With r2SCAN meta-GGA, we obtain for Ag1 As1 Mn2 Te4 in I-42m (remark: not the ground state) an electron effective mass of 0.50 m₀.

With GAM, we obtain for HfTe2 (hafnium(IV) telluride) in R-3m a density of states N(E) averaged over approximately E_F ± 0.2 eV of 0.261 states/eV per atom and a Fermi-surface average of v_F of 4.468 10⁵ m/s.

With DFT (PBEsol), we obtain for Pb substituting for Ga (4-fold site) in Ba2Au4ZnGa3 in C222 (1 in 9) a density of states N(E) averaged over approximately E_F ± 0.4 eV of 0.511 states/eV per atom.

Calculations on Rb substituting for Ba (12-fold site) in Ba3SrTa2O9 in P-3m1 (16.7% Rb) with TASK yield a total magnetic moment per cell of 1 μB and a largest single-site spin moment (m_max) of 0.105 μB.

With r2SCAN meta-GGA, we obtain for Ag1 La3 Mg2 in P4/mmm a density of states N(E) averaged over approximately E_F ± 0.2 eV of 0.962 states/eV per atom.

Calculations on ordered Mg0.25Cd0.75Te0.5Se0.5 in Cmm2 with HSE06 hybrid DFT yield an elastic Debye temperature θ_D of 184.2 K.

With HSE06 hybrid DFT, we obtain for a neutral Sc monovacancy in Hf1 S4 Sc2 in Cmmm (pure-element reservoirs, 28-atom supercell) (remark: doubtful: it includes the strain energy of another functional's geometry) an E_f of 1.97 eV.

With r2SCAN meta-GGA, we obtain for B1 C1 V1 W1 in Pm a D_calc of 11.42 g/cc, a mean nearest-neighbour distance of 2.022 Å, a mean bond length at the B site for 2-fold coordination of 1.788 Å and a mean bond length at the C site for 2-fold coordination of 1.788 Å.

Calculations on the (100) surface plane of Ni5 V1 in Cmmm (7.0 Å thick film) with r2SCAN meta-GGA yield a surface energy of 2.74 J m⁻².

With r2SCAN meta-GGA, we obtain for tetragonal CrB in I41/amd a density of states N(E) averaged over approximately E_F ± 0.4 eV of 0.587 states/eV per atom.

With PBEsol+DMFT, we obtain for a neutral W monovacancy (next to 6 Se) in S4 Se4 V1 W3 in P3m1 (supercell of 36 atoms) a maximum long-time d-shell magnetic moment in the paramagnetic phase of 0.523 μB and a maximum equal-time d-shell moment of 1.841 μB.

Calculations on the (010) surface plane of Fe2 Ni1 Pd1 Pt2 in Cm (7.6 Å thick film) with r2SCAN meta-GGA yield an electron work function of 4.86 eV.

With DFT (PBEsol), we obtain for the (101) surface of Nb2MoGa2 in P4/mbm (9.3 Å film) a density of states N(E) averaged over approximately E_F ± 0.2 eV of 0.664 states/eV per atom.

With r2SCAN meta-GGA, we obtain for Mn-site Fe in KMnCl3 (potassium manganese trichloride) in P-1 (substituted fraction x = 1/6) a unit-cell parameter a of 5.915 Å, a lattice parameter b of 7.517 Å, a lattice parameter c of 8.080 Å, an average distance from the impurity site to the 4 nearest atoms of 2.315 Å and a volumetric strain based on volume per atom of -1.085 %.

With r2SCAN meta-GGA, we obtain for the (110) surface plane of Sr2Nb2O7 (strontium pyroniobate) in C2/m (11.2 Å thick film) a surface energy of 0.60 J m⁻².

Calculations on the (010) surface plane of ordered PbS0.25Se0.75 in C2/m (4.3 Å thick film) with HSE06 hybrid DFT yield an electron affinity of 2.97 eV.

Calculations on CdHg4S2Se3 in Imm2 with Stillinger-Weber (force field) yield a Voigt–Reuss–Hill shear modulus of 23.13 GPa, an E_Hill of 61.26 GPa, a VRH Poisson's ratio of 0.324, a longitudinal sound velocity v_l (polycrystalline) of 3.435 km/s, a transverse elastic wave velocity in the polycrystal of 1.752 km/s and an elastic Debye temperature θ_D of 195.3 K.

Calculations on In-site Cd (site 1 of 2) in In3 Pd1 Pt12 in P4/mmm (substituted fraction x = 1/6) with DFT (PBEsol) yield a substitution energy E_sub of 0.73 eV.

With HSE06 hybrid DFT, we obtain for CaSnP2O8 in C2/m an E_onset (α = 10 μm⁻¹) of 6.855 eV, an optical reflectance for 589 nm light of 5.884 %, an index of refraction at 589 nm of 1.641, an extinction coefficient at 589 nm of 0.000, an index of refraction at 193 nm of 1.896 and an extinction coefficient at 193 nm of 0.028.

Calculations on C4 Si1 Ti2 W1 in Pm with r2SCAN meta-GGA yield a unit-cell parameter a of 5.765 Å, a lattice parameter b of 3.224 Å and a lattice parameter c of 10.63 Å.

With r2SCAN meta-GGA, we obtain for SrCa3Zr4O12 in P-42m (remark: doubtful) a harmonic average of the effective mass of holes over crystal directions of 0.870 m₀.

Calculations on Al6 Co2 Pt2 Rh1 Ru1 in I4mm with DFT (PBEsol) yield a density of states N(E) averaged over approximately E_F ± 0.4 eV of 0.362 states/eV per atom, a spin polarization P close to the Fermi level of 4.76 %, a largest single-site spin moment (m_max) of 0.423 μB and a mixing enthalpy with respect to P4mm RuPtCoAl3 and P4mm RhPtCoAl3 of -11.12 meV/atom.

Calculations on Hf2 N5 Ti1 V2 in R3m with DFT (PBEsol) yield a density of states N(E) averaged over approximately E_F ± 0.4 eV of 0.539 states/eV per atom.

With N12, we obtain for Au-site Pd in Au1 Ba2 Sn3 in Fmmm (substituted fraction x = 1/4) (remark: doubtful: it includes the strain energy of another functional's geometry) a substitution energy E_sub of -0.21 eV.

Calculations on ordered Ge0.1875Si0.8125 in P1 with GFN1-xTB (tight binding) yield a calculated width of the largest electronic gap close to E_F of 0.223 eV and a calculated electronic gap between occupied and empty levels of 0.223 eV.

With HSE06 hybrid DFT, we obtain for CsRbLiSb in P21/m (remark: doubtful: it includes the strain energy of another functional's geometry) a mixing enthalpy with respect to Cmcm Cs2LiSb and Cmcm Rb2LiSb of -0.325 meV/atom.

Calculations on F9 H3 La4 in Cm with PET-MAD-S 1.6 (machine-learned potential) yield a K_0 of 96 GPa.

With PBEsol+DMFT, we obtain for Al3 Co1 in P63/mmc a maximum long-time d-shell magnetic moment in the paramagnetic phase of 0.038 μB, a maximum equal-time d-shell moment of 1.310 μB and a quasi-particle mass in units of the bare band mass of 1.114.

With r2SCAN-L, we obtain for Pd3Cd in P63/mmc a formation energy of -0.26 eV atom⁻¹.

Calculations on a neutral Sr vacancy in SrMgPt2Si2 in P-3m1 (54-atom cell) with r2SCAN meta-GGA yield a density of states N(E) averaged over approximately E_F ± 0.4 eV of 0.379 states/eV per atom.

Calculations on neutral antisite Ti on the Li sublattice in Li1 O6 Ti3 in R3 (supercell of 40 atoms) with mBEEF yield a density of states N(E) averaged over approximately E_F ± 0.4 eV of 0.406 states/eV per atom, a spin polarization P close to the Fermi level of 51.54 %, a total magnetic moment per cell of 6.969 μB and a largest single-site spin moment (m_max) of 0.917 μB.

With BLYP, we obtain for the (11-20) surface of IrCo4Ni3 in P3m1 (5.1 Å film) an electron work function of 4.07 eV.